DFT results

PET-OMat-S (machine-learned potential) gives LaScGa$_{2}$ in P4/mmm, no. 123 a shear modulus (Hill average) of 22.33 GPa, a Young's modulus (Hill average) of 59.82 GPa, an elastic constant C11 of 67.52 GPa, an elastic constant C12 of 62.40 GPa, an elastic constant C13 of 51.50 GPa and an elastic constant C33 of 96.62 GPa.

vdW-DF-cx gives rhombohedral RbLi₂SbBr₆ in R3̄ a shear modulus (Hill average) of 8.03 GPa, a Young's modulus (Hill average) of 20.72 GPa, an elastic constant C11 of 33.85 GPa, an elastic constant C12 of 12.31 GPa and an elastic constant C13 of 9.40 GPa.

PET-OMat-S (machine-learned potential) predicts that MgZn5S3Se3 in P3m1 has a shear modulus (Hill average) of 27.64 GPa, a Young's modulus (Hill average) of 71.80 GPa, an elastic constant C11 of 103.9 GPa, an elastic constant C12 of 40.71 GPa, an elastic constant C13 of 33.81 GPa and an elastic constant C33 of 110.7 GPa.

PBEsol gives Rb$_{2}$LiIrBr$_{6}$ in P$\bar{3}$m1, no. 164 a shear modulus (Hill average) of 4.67 GPa, a Young's modulus (Hill average) of 12.34 GPa, an elastic constant C11 of 27.08 GPa, an elastic constant C12 of 8.63 GPa and an elastic constant C13 of 3.32 GPa.

PET-MAD-S 1.6 (machine-learned potential) gives B3AlP2As2 in R3m a shear modulus (Hill average) of 83.78 GPa, a Young's modulus (Hill average) of 202.5 GPa, an elastic constant C11 of 217.3 GPa, an elastic constant C12 of 39.51 GPa, an elastic constant C13 of 63.55 GPa and an elastic constant C33 of 292.0 GPa.

PET-OMAD-S (machine-learned potential) gives CsRb2KH4 in P4/mmm a shear modulus (Hill average) of 8.58 GPa, a Young's modulus (Hill average) of 20.92 GPa, a highest zone-centre vibration of the computed cell of 697.1 cm⁻¹, a Poisson's ratio (Hill average) of 0.219, a longitudinal speed of sound in a polycrystal of 2.961 km/s and a transverse speed of sound in a polycrystal of 1.776 km/s.

PET-OMat-S (machine-learned potential) predicts that PbHg$_{3}$TeSe$_{3}$ in Cm, no. 8 has a shear modulus (Hill average) of 6.97 GPa, a Young's modulus (Hill average) of 19.00 GPa, a Poisson's ratio (Hill average) of 0.362, a longitudinal speed of sound in a polycrystal of 2.128 km/s, a transverse speed of sound in a polycrystal of 0.989 km/s and an elastic Debye temperature of 102.2 K.

PET-MAD-S 1.6 (machine-learned potential) gives SrAuZn$_{2}$Ga in Imm2, no. 44 a shear modulus (Hill average) of 23.09 GPa, a Young's modulus (Hill average) of 61.89 GPa, a Poisson's ratio (Hill average) of 0.341, a longitudinal speed of sound in a polycrystal of 3.507 km/s, a transverse speed of sound in a polycrystal of 1.725 km/s and an elastic Debye temperature of 209.8 K.

MACE-MPA-0 (machine-learned potential) gives SnHfO3 in Pm-3m a shear modulus (Hill average) of 71.31 GPa, a Young's modulus (Hill average) of 187.0 GPa, a highest zone-centre vibration of the computed cell of 552.4 cm⁻¹, an energy relative to the R3m structure of 111.4 meV/atom, a Poisson's ratio (Hill average) of 0.311 and a longitudinal speed of sound in a polycrystal of 5.682 km/s.

SevenNet-0 (machine-learned potential) gives ordered Ba$_{0.25}$Sr$_{0.75}$ClF in I4mm, no. 107 a shear modulus (Hill average) of 13.10 GPa, a Young's modulus (Hill average) of 35.88 GPa, an elastic constant C11 of 89.26 GPa, an elastic constant C12 of 25.96 GPa, an elastic constant C13 of 25.22 GPa and an elastic constant C33 of 82.49 GPa.

PET-OMat-S (machine-learned potential) predicts that FeCoSn$_{2}$Si$_{2}$ in C2, no. 5 has a shear modulus (Hill average) of 64.67 GPa, a Young's modulus (Hill average) of 165.2 GPa, a highest zone-centre vibration of the computed cell of 298.2 cm⁻¹, a Poisson's ratio (Hill average) of 0.278, a longitudinal speed of sound in a polycrystal of 5.351 km/s and a transverse speed of sound in a polycrystal of 2.969 km/s.

MACE-MPA-0 (machine-learned potential) gives NaKTl2Br4 in Cmmm a shear modulus (Hill average) of 6.77 GPa, a Young's modulus (Hill average) of 18.05 GPa, a highest zone-centre vibration of the computed cell of 117.7 cm⁻¹, an energy of mixing from NaTl3Br4 and NaK3Br4 in the Cmmm structure of -2.699 meV/atom, a Poisson's ratio (Hill average) of 0.334 and a longitudinal speed of sound in a polycrystal of 2.451 km/s.

MACE-MPA-0 (machine-learned potential) predicts that MnCoIrSn in Pmmm, no. 47 has a shear modulus (Hill average) of 62.89 GPa, a Young's modulus (Hill average) of 169.9 GPa, a Poisson's ratio (Hill average) of 0.351, a longitudinal speed of sound in a polycrystal of 4.771 km/s, a transverse speed of sound in a polycrystal of 2.288 km/s and an elastic Debye temperature of 312.8 K.

PET-OMat-S+D3(BJ) (machine-learned potential) gives Co$_{4}$Sb$_{3}$AsS$_{4}$ in P1, no. 1 a shear modulus (Hill average) of 87.61 GPa, a Young's modulus (Hill average) of 216.3 GPa, a highest zone-centre vibration of the computed cell of 380.6 cm⁻¹, an energy of mixing from CoAsS and CoSbS in the Pca21 structure of 16.83 meV/atom, a Poisson's ratio (Hill average) of 0.234 and a longitudinal speed of sound in a polycrystal of 5.944 km/s.

MACE-MPA-0 (machine-learned potential) predicts that Ga$_{2}$B$_{2}$AsSb$_{3}$ in R3m, no. 160 has a shear modulus (Hill average) of 28.62 GPa, a Young's modulus (Hill average) of 74.95 GPa, an elastic constant C11 of 100.1 GPa, an elastic constant C12 of 38.70 GPa, an elastic constant C13 of 48.78 GPa and an elastic constant C33 of 124.0 GPa.

HSE06 predicts that NbCoRuSi$_{2}$ in I$\bar{4}$m2, no. 119 has a shear modulus (Hill average) of 103.7 GPa, a Young's modulus (Hill average) of 270.0 GPa, an elastic constant C11 of 359.1 GPa, an elastic constant C12 of 156.6 GPa, an elastic constant C13 of 157.5 GPa and an elastic constant C33 of 388.5 GPa.

PET-OMAD-S (machine-learned potential) predicts that Pb$_{3}$Ge$_{4}$ in R$\bar{3}$m, no. 166 has a shear modulus (Hill average) of 17.01 GPa, a Young's modulus (Hill average) of 44.96 GPa, an elastic constant C11 of 68.16 GPa, an elastic constant C12 of 31.23 GPa, an elastic constant C13 of 26.03 GPa and an elastic constant C33 of 75.50 GPa.

PET-OMat-S (machine-learned potential) predicts that Sr$_{2}$GeSe$_{3}$ in P$\bar{3}$m1, no. 164 has a shear modulus (Hill average) of 27.81 GPa, a Young's modulus (Hill average) of 69.10 GPa, an elastic constant C11 of 76.98 GPa, an elastic constant C12 of 22.13 GPa, an elastic constant C13 of 32.20 GPa and an elastic constant C33 of 76.26 GPa.

PET-OMAD-S+D3(BJ) (machine-learned potential) predicts that Mg2SCl2 in P-3m1 has a shear modulus (Hill average) of 22.06 GPa, a Young's modulus (Hill average) of 55.43 GPa, an elastic constant C11 of 103.8 GPa, an elastic constant C12 of 26.65 GPa, an elastic constant C13 of 15.88 GPa and an elastic constant C33 of 46.31 GPa.

PET-MAD-S 1.6 (machine-learned potential) predicts that VMoPt$_{4}$ in Pmmm, no. 47 has a shear modulus (Hill average) of 113.7 GPa, a Young's modulus (Hill average) of 292.9 GPa, a Poisson's ratio (Hill average) of 0.288, a longitudinal speed of sound in a polycrystal of 4.696 km/s, a transverse speed of sound in a polycrystal of 2.561 km/s and an elastic Debye temperature of 346.3 K.

GFN1-xTB (tight binding) predicts that ordered InAs$_{0.8}$P$_{0.2}$ in Imm2, no. 44 has a shear modulus (Hill average) of 15.76 GPa, a Young's modulus (Hill average) of 43.17 GPa, a highest zone-centre vibration of the computed cell of 330.6 cm⁻¹, a Poisson's ratio (Hill average) of 0.370, a Vickers hardness (empirical estimate) of 2.380 GPa and a longitudinal speed of sound in a polycrystal of 3.751 km/s.

PET-OMAD-S (machine-learned potential) predicts that La$_{4}$Al$_{3}$PtGe$_{4}$ in C2, no. 5 has a shear modulus (Hill average) of 34.42 GPa, a Young's modulus (Hill average) of 90.05 GPa, a highest zone-centre vibration of the computed cell of 343.1 cm⁻¹, an energy of mixing from LaAlGe and LaPtGe in the I41md structure of -26.22 meV/atom, a Poisson's ratio (Hill average) of 0.308 and a longitudinal speed of sound in a polycrystal of 4.274 km/s.

PET-OMat-S (machine-learned potential) gives Ca$_{3}$Mg$_{2}$Cu$_{2}$As$_{4}$ in P$\bar{3}$m1, no. 164 a shear modulus (Hill average) of 39.61 GPa, a Young's modulus (Hill average) of 96.32 GPa, an elastic constant C11 of 125.9 GPa, an elastic constant C12 of 37.56 GPa, an elastic constant C13 of 27.03 GPa and an elastic constant C33 of 85.00 GPa.

PET-OMAD-S (machine-learned potential) predicts that MgCdZnO$_{3}$ in P6$_{3}$mc, no. 186 has a shear modulus (Hill average) of 33.10 GPa, a Young's modulus (Hill average) of 90.67 GPa, an elastic constant C11 of 153.8 GPa, an elastic constant C12 of 89.76 GPa, an elastic constant C13 of 92.26 GPa and an elastic constant C33 of 194.4 GPa.